Simulation summary

* Ge–Ge bond-breaking reaction of N(CH3)4⁺/OH⁻ with GeH2(OH)-GeH3, a cluster model for germanium, in water, 3 additional explicit water molecules, 1 M preassociated etchant, associative pathway: ωB97M-V/C-PCM//B3LYP-D4 (remark: this method missed its lab check; ωB97M-V's barriers for Ge and SiGe are far above those from measured etch rates) Gibbs free energy barrier at 25 °C (largest rise from the reactants or any preceding minimum) 53.2 kJ mol⁻¹, log10 of the reaction rate per bond in 1/s from the Eyring equation at 25 °C with the preassociated etchant complex at 1 M 3.5
* bare Si(001)-2×1, band of the symmetric N-H stretch of NH2 bonded to Ge (one mode per cell) at the reacting site after the step NH3(g) → NH2* + H* (at neighbouring atoms of two dimers in one row (bare Ge and bare Ge)), A_cell = 2.4 nm²: rev-vdW-DF2 (remark: the product may have lower forms) bond length averaged over the stretching bonds 1.026 angstrom
* hydroxylated α-Al2O3 (0001) with a bridging OH density of 15.3 nm⁻², reaction O-H* + (O)2GaMe* → (O)3Ga* + CH4 (later ligand exchange; following O-H* + GaMe3 → O-GaMe2* + CH4 and then O-H* + O-GaMe2* → (O)2GaMe* + CH4; the grafted Ga is bonded to two O and one OH of the surface), lateral cell size 1.37 nm²: r2SCAN+rVV10 calculated pre-reaction bandgap of the thin slab with surface states included 4.86 eV, calculated band gap E_g of the thin slab with surface states at the transition-state geometry 4.90 eV, calculated band gap of the thin slab after the reaction step (surface states included, any gas-phase product removed) 5.10 eV
* Cl_i in a melt-quenched a-InGaZnO4 model, dT/dt = -3 K/ps during the quench, mean across sites: HSE06 (relaxed in HSE06) + transition-state theory with r2SCAN prefactors (remark: a learned potential made the glass; not checked against measurements; a lower hop is often missed; one hop doesn't show how mobile it is) decimal logarithm of the per-second rate for Cl hopping to another site over the lowest barrier, charge -1, at 100 °C -3.0, decimal logarithm of the per-second rate for Cl hopping to another site over the lowest barrier, charge -1, at 250 °C 1.5, decimal logarithm of the per-second rate for Cl hopping to another site over the lowest barrier, charge -1, at 400 °C 4.0
* O substituting for N at the Σ3 (111)[1-10] symmetric tilt grain boundary in rock-salt TiN, area per solute atom of 0.70 nm²: DFT-PBEsol (remark: not checked against measurements) segregation energy at the most stable site, relative to a substitutional site in bulk TiN (negative = favorable segregation) -0.08 eV
* β-trisilicon tetranitride, selenium substitutional on nitrogen, 1 × 10²⁰ cm⁻³ defects of charge -1 at the N(2c) site on the C_3 axis, excluding scattering by free carriers: r2SCAN + T-matrix and Boltzmann transport (remark: this method missed its lab check on dopants that give free carriers; this method makes the pure crystal's conductivity far too high) average phonon-defect relaxation rate 1/τ at 2 THz, mass mismatch only 0.84 ns⁻¹, average phonon-defect relaxation rate 1/τ at 3 THz, mass mismatch only 7.3 ns⁻¹, average phonon-defect relaxation rate 1/τ at 4 THz, mass mismatch only 29 ns⁻¹, average phonon-defect relaxation rate 1/τ at 6 THz, mass mismatch only 130 ns⁻¹, average phonon-defect relaxation rate 1/τ at 8 THz, mass mismatch only 74 ns⁻¹, average phonon-defect relaxation rate 1/τ at 12 THz, mass mismatch only 48 ns⁻¹
* pristine Ru(0001) slab, band of the rock of CH3 bonded to N (the 2nd highest in wavenumber of 3 such; one mode per cell) at the reacting site after the step SiMe3* → SiMe2* + Me* (earlier: SiMe3(NMe2) dissociates at its bond to NMe2), A_cell = 1.0 nm²: DFT-PBEsol (remark: not checked against measurements; the product may have lower forms) IR intensity per cell with the field normal to the surface 0.0 km/mol
* Zn adatom at a close-packed V(110) step: transition-state theory on PBEsol (remark: the same calculation in r2SCAN+rVV10 missed its lab check on barriers) hop frequency per pathway for crossing the descending step at 25 °C 4900 s⁻¹, hop frequency per pathway for crossing the descending step at 100 °C 270000 s⁻¹, hop frequency per pathway for crossing the descending step at 250 °C 2.6e+07 s⁻¹, hop frequency per pathway for crossing the descending step at 400 °C 3.3e+08 s⁻¹
* GaSb (gallium(III) antimonide) [F-43m], strained along the (110) plane normal, no lateral cell relaxation: DFT-r2SCAN relative change in volume ΔV/V_0 under 1.2% tensile strain 1.2 %, relative change in volume ΔV/V_0 under 3% tensile strain 3.0 %, relative change in volume ΔV/V_0 under 6% tensile strain 6.0 %, relative change in volume ΔV/V_0 under 9% tensile strain 9.0 %, relative change in volume ΔV/V_0 under 12% tensile strain 12.0 %, relative change in volume ΔV/V_0 under 15% tensile strain 15.0 %
* hexagonal La2O3 [P-3m1], Al on La's site next to Hf on La's site, charge +1, C1 but nearly Cs symmetry, local vibrational mode: the highest of 5, mainly a stretch of O-Al: RPBE at r2SCAN's lattice (remark: its lab check passed, but had no case like this) harmonic vibrational frequency 677 cm-1
* Sc(Me-amd)3 adsorbed on Al/Sc-terminated Al3Sc(111) precovered with 6.9 CH3 per nm², 2.03 nm² cell, Me-amd: N,N'-dimethylacetamidinate: rev-vdW-DF2 longest intra-adsorbate Sc-N bond length 2.29 angstrom, longest intra-adsorbate C-N bond length 1.45 angstrom, longest intra-adsorbate Sc-C bond length 2.64 angstrom, intra-adsorbate C–C bond length 1.51 angstrom
* protolytic elimination of CH4 from W(CH3)6 + HBr to form W(CH3)5Br in the gas phase: CCSD(T)//ωB97X-D3(BJ) (remark: the same calculation in ωB97M-V missed its lab check on transition metals' reaction enthalpies) molar reaction enthalpy Δ_rH at T = 298 K -156.5 kJ mol⁻¹